Calculated properties

r2SCAN with spin–orbit coupling predicts that RbHgAuS2 in P2/c has a r2SCAN Eg w/ SOC of 1.81 eV. r2SCAN with spin–orbit coupling gives K5AuAs2 in #194 a r2SCAN Eg w/ SOC of 0.73 eV. r2SCAN with spin–orbit coupling gives C7H4FO5PZn2 in P21/c a r2SCAN Eg w/ SOC of 3.92 eV. r2SCAN with spin–orbit coupling predicts that TlSrPO4 in #11 has a r2SCAN Eg w/ SOC of 4.49 eV.